When a defect pair of O on the As site and a Ga-site vacancy (O_As–V_Ga) in gallium(III) arsenide (charge -1, spin 1/2, about Cs symmetry, nucleus: As with 4 Ga at 2.45 to 2.50 Å, 4.17 Å from the atom with the most spin, mean of 2 alike) is calculated with r2SCAN on HSE06 geometries, the quadrupole coupling eQVzz/h of ⁷⁵As is 14.9 MHz and the net spin on the atom (in its Voronoi cell) is 0.039 electrons.

When As on O's site in monoclinic HfO2 (space group P21/c) (charge +2, spin 1/2, on the O site with 3 Hf at a mean 2.08 Å, about C1 symmetry, nucleus: As with 1 O at 1.91 Å and 3 Hf at 2.56 to 2.83 Å, part of the defect and with the most spin) is calculated with PBEsol on HSE06 geometries (remark: this charge is never the stable one), the quadrupole coupling eQVzz/h of ⁷⁵As is -339 MHz and the net spin on the atom (in its Voronoi cell) is 0.468 electrons.